{"compound": "Mg2BN2Cl", "space_group": "C2/c", "system": "on the lattice of Mg2BN2Br", "method": "B3LYP", "remark": "without LO-TO splitting", "highest Γ-point phonon frequency [cm⁻¹]": 1709}
{"compound": "BaAg₂SiS₃Se", "space_group": "P1, #1", "method": "PET-OMAD-S (machine-learned potential)", "remark": "without LO-TO splitting", "highest Γ-point phonon frequency [cm⁻¹]": 501}